First-principles data

D022 Al₃Ti, Hg substituting for Al (Hg_Al) (site 1 of 2), 1/27 substitution by HSE06 => density of states within about 0.4 eV of the Fermi level 0.370 states/eV per atom
VTi₂C (space group P6₃/mmc) by r2SCAN => energy of formation -0.40 eV per atom
MoZr₃N₆ (space group Cmc2₁) by HSE06 => volume 12.3 Å³ per atom
In2Al6As6BiSb (space group Cm) by r2SCAN => energy of formation -0.39 eV per atom
MoNb₄CN₄ (space group P3m1), neutral Nb on the Mo site (Nb_Mo), 40-atom simulation cell by LDA => density of states within about 0.4 eV of the Fermi level 0.214 states/eV per atom
GaCdNO(110) surface (space group Pca2₁), 8.9 Å thick by LAK => electron affinity 4.39 eV
Cs₂GeAs₂ (space group Ibam), neutral Cs-site vacancy (V_Cs), 30-atom simulation cell by HISS => calculated widest gap near the Fermi level 1.560 eV, calculated gap between filled and empty levels 0.151 eV, net spin moment of the cell 1 μB, largest spin moment on one atom 0.236 μB
Sn₄AuPd₃Ba₂ (space group P4̄m2), neutral Sn-site vacancy (V_Sn) (site 1 of 3), 30-atom simulation cell by HSE06 => density of states within about 0.4 eV of the Fermi level 0.472 states/eV per atom
Ga₂MgCa (space group Fm3̄m) by SOGGA => calculated gap between filled and empty levels 0.000 eV
NiTi₃Zr₃Sb₂ (space group P31m), neutral Ti-site vacancy (V_Ti), 27-site supercell, all Δμ = 0 relative to the elemental phases by HSE06 (remark: doubtful: it includes the strain energy of another functional's geometry) => defect formation energy 2.65 eV
Ta2VO6 (space group P42/mnm) by PBEsol+DMFT (remark: not the ground state) => largest lasting moment of a d shell in the paramagnet 2.893 μB, largest instantaneous moment of a d shell 2.995 μB
GaV₄C₃ (space group P6₃/mmc) by PBEsol => density of states within about 0.4 eV of the Fermi level 0.405 states/eV per atom
NiSr₄O₆ (space group R3̄c), Se substituting for O (Se_O), 4.17% Se-doped by r2SCAN (remark: doubtful: the result may have an error that comes from the set-up or the analysis) => calculated widest gap near the Fermi level 1.194 eV
CaBa₂S₃(010) surface (space group Immm), 12.3 Å thick by PBEsol => electron affinity 2.33 eV
Ni₄Pd₃IrSi₈ (space group Cm), neutral Pd-site vacancy (V_Pd) (next to 2 Ni, 2 Pd and 6 Si), 32-site supercell, all Δμ = 0 relative to the elemental phases by PET-MAD-S 1.6 (machine-learned potential) => defect formation energy 2.12 eV
WB4 (space group P63/mmc), (10-10) surface, 5.1 Å film by r2SCAN => mean distance to the nearest neighbour 1.791 Å, distance between the film's outermost nuclei 3.359 Å, shortest distance between two atoms 1.665 Å